With HSE06 ΔSCF on r2SCAN geometries, we obtain for the Te_Si-O_i complex in Si (charge 0, atom: Te with 4 Si at 2.60 to 2.69 Å and 1 O at 3.05 Å, part of the defect) (remark: such values missed their lab check, which had only other elements; one k-point can split like atoms by about 0.3 eV; less sure, as charge may have moved towards the hole) a Te 3d binding energy minus that of tellurium substituting for silicon in charge state +2 of -1.39 eV.